DFT results

We ran r²SCAN on tetragonal Cu₆TaNbS₈ [P4̄m2, No. 115] and found that its energy above hull is 0.0 meV/atom, its cohesive energy is 4.56 eV/atom, its density is 4.58 g/cm³, its formation energy with spin-orbit coupling is -0.717 eV/atom and its cohesive energy with spin-orbit coupling is 4.51 eV/atom.
When LaBiO4 [C2/c] (at 300 K) is calculated with r²SCAN, the lattice thermal conductivity is 4.4 W/(m K), the isotopically pure lattice thermal conductivity is 4.4 W/(m K), the lattice thermal conductivity in 100 nm grains is 3.1 W/(m K), the lattice thermal diffusivity is 1.9 mm²/s, the isochoric heat capacity is 2.29 MJ/(m³ K) and the heat capacity weighted anharmonic linewidth percent of frequency is 2.4.